Simulation summary

crystal & symmetry & system & method & remark & highest phonon wavenumber at q = 0 (without LO–TO splitting) [cm-1] \\
\hline
Al$_{5}$NAs$_{4}$ & R3m & - & PBEsol & without LO-TO splitting & 678 \\
CdZnSeTe & P3m1 & -4.5% biaxial strain in the (0001) plane, other dimensions held & PBEsol & without LO-TO splitting & 248 \\
TiCu$_{5}$ & Cmmm & - & EAM (force field) & doubtful: it relaxed to a cell whose proportions differ from the given one's by over 8%; without LO-TO splitting & 280 \\
LaInTe2 & R3m & - & r²SCAN & without LO-TO splitting & 133 \\
Hf$_{2}$NbAs & P4/mmm & - & PET-OMat-S (machine-learned potential) & without LO-TO splitting & 186 \\
Ta$_{3}$W$_{2}$Ru & P4/mmm & - & HSE06 & without LO-TO splitting & 228 \\
GaZn$_{2}$Ge & R3m & - & PBEsol & without LO-TO splitting & 183 \\
Cd$_{3}$SnTe$_{4}$ & I-42m & lattice parameters set to Zn$_{3}$SnTe$_{4}$ values & r²SCAN & without LO-TO splitting & 188 \\